DFT results

PBEsol gives intermetallic Zn₃Cu (#47) a volume of 13.1 Å³/atom.